First-principles data

1. c-In2O3, F(i), charge -1, C3 symmetry: r²SCAN average distance between the defect F and its 3 neighbouring In atoms in a supercell of 80 lattice sites sampled at a single k-point 2.219 angstrom, net spin magnetic moment 0 μB